Computed values

With LAK on r2SCAN geometries, we obtain for a Ga atom (bonded to 4 O; 3.94 Å from the defect) at interstitial H (charge -1; as a hydroxyl; nearest metals Zn at 2.6 Å, In at 2.8 Å, Ga at 2.9 Å, Ga at 2.9 Å and In at 3.1 Å) in InGaZnO4 (amorphous, low density, 5.53 g/cm³) (remark: such values missed their lab check; a learned potential made the glass; it may ionize in a larger cell; metals trap two of the electrons, and in HSE06 such forms are almost never as stable as charge +1) a C_Q(⁷¹Ga) of -10.6 MHz.
Calculations on a Ga atom (bonded to 4 O; 3.04 Å from the defect) at interstitial H (charge -1; as H on metal; nearest metals Ga at 1.8 Å, In at 2.0 Å, In at 2.7 Å, In at 3.0 Å and Ga at 3.0 Å) in a-InGaZnO (In:Ga:Zn = 2:2:1) with DFT (r2SCAN) (remark: such values missed their lab check; a learned potential made the glass; usually not the lowest form at this charge; the sign means little, as η is near 1) yield a C_Q(⁷¹Ga) of -13.9 MHz and an EFG tensor asymmetry of 0.98.
Calculations on a Ga atom (bonded to 5 O; 2.19 Å from the defect) at an O vacancy (charge +2; the missing O was bonded to 3 Ga; nearest metals Ga at 1.8 Å, Ga at 2.2 Å, Ga at 2.4 Å, Ga at 2.4 Å and Ga at 3.2 Å) in amorphous Ga2O3 with HSE06 on r2SCAN geometries (remark: such values missed their lab check; a learned potential made the glass; includes a lasting rearrangement of the glass; the sign means little, as η is near 1) yield a C_Q(⁷¹Ga) of 10.8 MHz.
With LAK on r2SCAN geometries, we obtain for a Ga atom (neighbours O at 1.80, 1.84 and 1.93 Å; H at 1.58 Å; nearest metal Zn at 2.95 Å; 1.58 Å from the defect) at an O vacancy holding one H (charge +1; as H on metal; the missing O was bonded to 1 In, 1 Ga and 2 Zn; nearest metals Ga at 1.7 Å, Zn at 2.1 Å, In at 2.5 Å, Zn at 2.8 Å and Zn at 3.5 Å) in a-InGaZnO (In:Ga:Zn = 4:2:3) (remark: such values missed their lab check; a learned potential made the glass) a C_Q(⁷¹Ga) of 22.9 MHz and an EFG tensor asymmetry of 0.39.
Calculations on a Ga atom (bonded to 4 O at 1.85 to 1.97 Å) in amorphous Ga-Zn-O with Ga:Zn = 5:1 (defect-free, melt-quenched sample 1) with r2SCAN with semicore states (remark: such values missed their lab check; a learned potential made the glass; the sign means little, as η is near 1) yield a C_Q(⁷¹Ga) of -17.8 MHz.